Calculated properties

* tetragonal RuNiCuAl3 (P4mm, No. 99): HSE06 theoretical E_gap 0.00 eV
* tetragonal Cd2STe (I-42d, No. 122): DD-r2SCANH theoretical E_gap 1.93 eV
* tetragonal In2GaAl2As5 (I-4m2, No. 119), in the unit cell of In2GaAl2P5: TPSSh theoretical E_gap 1.74 eV
* Cs4Sr4AsPBi2 (I4mm): PBEsol theoretical E_gap 0.93 eV